Calculated properties

Within DD-PBE0, Cl_Br (site 2 of 2) in triclinic CaHBr2 (#2) (1 out of 16) is found to have a computed widest gap near the Fermi level of 8.768 eV and a computed gap between filled and empty levels of 8.768 eV.
A neutral P-on-In antisite in In2Al2PAs3 (P-4m2) (32-atom cell) was studied in hybrid DFT (HSE06), where its computed widest gap near the Fermi level equals 0.439 eV and its computed gap between filled and empty levels equals 0.382 eV.